First-principles data

TiNb₃Si₈ [Cm] by LAK (remark: doubtful: it includes the strain energy of another functional's geometry) → ΔE_mix vs. Cmcm NbSi₂ and Cmcm TiSi₂ 5.701 meV per atom
WMo₂S₅Te [P3m1], (0001) in-plane biaxial strain of +1%, no out-of-plane cell relaxation by GFN1-xTB (tight binding) (remark: doubtful: it relaxed to a cell whose proportions differ from the given one's by over 8%) → strain energy per atom 2.261 meV per atom, average in-plane normal stress (+ tensile, − compressive) 2.044 GPa